DFT results

Na2DyTmTe4 (space group P2/m) was studied in r²SCAN+rVV10, where its average electron effective mass equals 0.47 m_0.

Within r²SCAN+rVV10, (C4H6O2N2)(C2H2O4)·2H2O (space group P-1) is found to have an average electron effective mass of 15.00 m_0.

Within r²SCAN+rVV10, C20H14Br2 (space group P21/c) is found to have an average electron effective mass of 7.00 m_0.

Within r²SCAN+rVV10, C18H20N2Se2 (space group P-1) is found to have an average electron effective mass of 2.70 m_0.

Within r²SCAN+U, Ba2AlMoO6 (space group C2/m) is found to have an average electron effective mass of 6.60 m_0.

ZnCoAl4O8 (space group F-43m) was studied in r²SCAN+U, where its average electron effective mass equals 2.20 m_0.

Rb2NaInH6 (space group Fm-3m) was studied in r²SCAN, where its average electron effective mass equals 0.36 m_0.

Cs2CuP (space group Cmcm) was studied in r²SCAN+rVV10, where its average electron effective mass equals 0.40 m_0.

Within r²SCAN+rVV10, C14H10Cl2O2 (space group P-1) is found to have an average electron effective mass of 3.70 m_0.

RbBa2Cr2Cl11 (space group I4/mmm) was studied in r²SCAN+U+rVV10, where its average electron effective mass equals 2.30 m_0.

Within r²SCAN+rVV10, C22H18F4I2N2S2 (space group P-1) is found to have an average electron effective mass of 3.60 m_0.

KLiUBr6 (space group P-31c) was studied in r²SCAN+U, where its average electron effective mass equals 27.00 m_0.

Within r²SCAN+rVV10, K4ZnP2S8 (space group P-1) is found to have an average electron effective mass of 1.20 m_0.

LiFeN (space group Pnma) was studied in r²SCAN, where its average electron effective mass equals 0.70 m_0.

Within r²SCAN, Na6InCl8 (space group Fm-3m) is found to have an average electron effective mass of 1.80 m_0.

MgHf(SO4)3 (space group R3c) was studied in r²SCAN, where its average electron effective mass equals 4.80 m_0.

Within r²SCAN+rVV10, Cs2NaTl3Cl6 (space group C2/m) is found to have an average electron effective mass of 0.56 m_0.

AgCr5S8 (space group P21/m) was studied in r²SCAN, where its average electron effective mass equals 4.20 m_0.

Rb3HClF (space group P21/m) was studied in r²SCAN+rVV10, where its average electron effective mass equals 0.62 m_0.

Na6O(SO4)2 (space group Fm-3m) was studied in r²SCAN, where its average electron effective mass equals 0.51 m_0.

Within r²SCAN+rVV10, BaLa2Se4 (space group Cmcm) is found to have an average electron effective mass of 0.63 m_0.